{"compound": "Si(111), with one OH on each top Si atom", "system": "reaction O-H* + InMe3 → O-InMe2* + CH4 (first ligand exchange), 1.15 nm² cell", "method": "r2SCAN+rVV10", "change in the supercell dipole moment along the outward surface normal from the pre-reaction surface to the TS [e Å]": 0.11, "transition-state Hirshfeld charge of the reacting hydrogen atom [e]": 0.07, "transition-state Hirshfeld charge of the reacting indium atom [e]": 0.57, "transition-state Hirshfeld charge of the reacting carbon atom [e]": -0.24, "Δμ⊥ per cell after the step vs. the surface before it (positive outward, any gas product removed) [e Å]": 0.05}
{"compound": "adsorbate-free Ru(0001)", "system": "C atom (in C8H24N4Ta; bonded to 3 H and N; one of 8 alike) of the adsorbed product of the step Ta(NMe2)5 → Ta(NMe2)4* + NMe2*, coverage 0.99 per nm²", "method": "PBEsol ΔSCF on r2SCAN+rVV10 geometries", "remark": "not checked against measurements; the product may have lower forms", "C 1s XPS chemical shift vs. C bonded to 3 H and N in gas-phase Ta[N(CH3)2]5 (adsorbate-free surface work function added) [eV]": 0.10}
{"compound": "hydroxylated anatase TiO₂(001) surface (4.7 terminal OH/nm²)", "system": "P atom (bonded to 3 O and C) of intact adsorbed BuPO3H2, coverage 0.78 per nm²", "method": "PBEsol ΔSCF on r2SCAN+rVV10 geometries", "remark": "its lab check passed, but had no case like this; the real surface's full reconstruction is left out", "P 2p3/2 core ionization energy (relative to the vacuum level of the surface with no adsorbate, calibrated using one experimental peak) [eV]": 138.83}
{"compound": "bixbyite In₂O₃ exposing an adsorbate-free (111) plane", "system": "surface In atom (bonded to 5 O, and to N of the adsorbate; 1.0 Å below the adsorbate-free surface's top heavy atom; one of 2 alike) beside intact adsorbed Hf(NMe2)4, coverage 0.56 per nm²", "method": "PBEsol ΔSCF on r2SCAN+rVV10 geometries", "remark": "its lab check passed, but had no case like this", "In 3d5/2 CLS relative to the substrate component [eV]": 0.03}
{"compound": "o-hafnium dioxide", "space_group": "Pca2₁", "system": "Ti_Hf–Zr_Hf center, charge +1, spin 1/2, about C1 symmetry, nucleus: O with 3 Hf at 2.05 to 2.15 Å, 2.71 Å from the atom with the most spin", "method": "hybrid DFT (HSE06)", "remark": "a lower, rearranged state exists; the electron may be partly the host's own", "isotropic ¹⁷O HFCC [MHz]": -5.85, "electron–nuclear dipolar coupling constant T for ¹⁷O (A∥ = A_iso + 2T) [MHz]": -6.45, "¹⁷O quadrupole coupling constant [MHz]": 1.08, "nuclear quadrupole coupling asymmetry η": 0.67, "Voronoi atomic spin population ρ [electrons]": 0.035, "Ns↑ − Ns↓ in the atom's PAW sphere [electrons]": 0.001}
{"compound": "intermetallic Ru₂Al₃", "space_group": "I4/mmm", "system": "isolated [110] nanowire with a diameter of 0.44 nm, made, 5 atoms per repeat, as Al3Ru2", "method": "RPBE on rescaled r2SCAN geometries", "remark": "not checked against measurements", "energy per atom relative to the bulk crystal at 0 K [eV/atom]": 1.682, "excess energy normalized by the nominal surface area at 0 K [J/m^2]": 2.16}
{"compound": "Co in place of one Cu atom 1.8 Å below the Cu(100) surface", "method": "BEEF-vdW on rescaled rev-vdW-DF2 geometries", "remark": "the same calculation in rev-vdW-DF2 missed its lab check on pure metals; its moment differs between functionals, so its structure may too; a lower magnetic state may have been missed", "substitution energy relative to bulk Cu and ferromagnetic bulk Co [eV]": 0.65}
{"compound": "amorphous Ga2O3", "system": "Ga atom (bonded to 5 O; 3.61 Å from the defect) at an O vacancy holding one H (charge -1; as H on metal; the missing O was bonded to 3 Ga; nearest metals Ga at 1.7 Å, Ga at 1.9 Å, Ga at 2.1 Å, Ga at 3.1 Å and Ga at 3.3 Å)", "method": "DFT (r2SCAN)", "remark": "not checked against measurements; a learned potential made the glass; metals trap two of the electrons; includes a lasting rearrangement of the glass; without the cell's charged background, about 0.2 eV higher per unit of positive charge; with the core hole its sign may differ", "Ga 1s BE shift (initial state only) vs. mean Ga BE of the defect-free film [eV]": -0.10, "initial-state gallium 1s core-electron binding energy minus that of the same atom without the defect [eV]": -0.26}
{"compound": "amorphous ternary oxide containing indium and gallium in a mole ratio of 2 to 1", "system": "O atom (bonded to 1 In and 2 Ga at 1.82 to 2.14 Å), defect-free, quenched sample 5", "method": "LAK on r2SCAN geometries", "remark": "such values missed their lab check; a learned potential made the glass; the sign means little, as η is near 1", "¹⁷O C_Q [MHz]": 3.88}
{"compound": "diffusion of the pair of substitutional Mg and a vacancy on Si sites along the (211) twin boundary in C11b MoSi2", "method": "DFT-PBEsol", "remark": "not checked against measurements; may be too low, as the bulk's cell is small", "point-defect segregation energy from bulk MoSi₂ (negative if exothermic) [eV]": -2.67}
{"compound": "the reaction Ir(EtCp)(cod)* → Ir(EtCp)* + cod* on Ir(111) precovered with 3.7 NH per nm²", "system": "1.61 nm² cell, cod: 1,5-cyclooctadiene", "method": "harmonic transition-state theory on RPBE//rev-vdW-DF2", "remark": "the layer has a lower arrangement that the search missed; the search may have missed a lower arrangement of the layer; only an estimate, as no saddle converged; may be too fast, as any rise to the separated fragments isn't counted; DFT didn't follow the whole path; the reactant is unbound in this method, so this means little", "decadic logarithm of the forward rate coefficient in s⁻¹ at 200 °C": -19.3, "decadic logarithm of the forward rate coefficient in s⁻¹ at 300 °C": -13.6, "decadic logarithm of the forward rate coefficient in s⁻¹ at 400 °C": -9.6}
{"compound": "cubic diamond (carbon)", "system": "point defect Pd_C, charge -2, spin 1, about C3v symmetry", "method": "DD-PBE0 on HSE06 geometries", "N↑ − N↓ summed over all C atoms [electrons]": 1.38, "N↑ − N↓ summed over all Pd atoms [electrons]": 0.62}
{"compound": "gas-phase ligand exchange MoO2(acac)2 + SiH(CH3)3 → MoH(O)2(acac) + Si(CH3)3(OC(CH3)(CHC(CH3)(O)))", "system": "acac: acetylacetonate", "method": "transition-state theory with Eckart tunneling on PBE0-D3(BJ)//ωB97X-D3(BJ)", "remark": "not checked against measurements; part of the path wasn't followed, so the barrier may be higher", "decadic logarithm of the reaction rate constant in cm³ per molecule per second at 100 °C in the high-pressure limit": -33.9, "decadic logarithm of the reaction rate constant in cm³ per molecule per second at 200 °C in the high-pressure limit": -30.1, "decadic logarithm of the reaction rate constant in cm³ per molecule per second at 300 °C in the high-pressure limit": -27.5, "decadic logarithm of the reaction rate constant in cm³ per molecule per second at 400 °C in the high-pressure limit": -25.8}
{"compound": "alpha-quartz germanium oxide", "space_group": "P3₁21", "system": "Al_Ge–F_O center, charge -1, spin 1/2, about C1 symmetry, nucleus: O with 2 Ge at 1.73 to 1.79 Å, 1.79 Å from the atom with the most spin, the lower in isotropic coupling's size of 2 such", "method": "r2SCAN on HSE06 geometries", "remark": "this charge is never the stable one", "¹⁷O quadrupole coupling constant [MHz]": -6.95, "Voronoi atomic spin population ρ [electrons]": 0.087}
{"compound": "the reactant complex of the gas-phase abstraction Nb(N(CH3)2)5 + H → Nb(CH3NCH2)(N(CH3)2)4 + H2", "system": "doublet", "method": "ωB97M-V//ωB97X-D3(BJ)", "remark": "not checked against measurements", "relative enthalpy ΔH at 298 K (isolated reactants taken as zero) [kJ mol⁻¹]": -55.6}
{"compound": "α-quartz SiO2", "space_group": "P3221", "system": "P on Si's site next to interstitial O, net spin 0 μB at charge +1 and 1 μB at charge 0, in a metastable form at charge 0", "method": "hybrid DFT (HSE06)", "remark": "a lower electronic state was found; from an extrapolated curve; such values missed their lab check", "structural relaxation energy of the q = 0 state from the atomic positions of the q = +1 state [eV]": 5.16}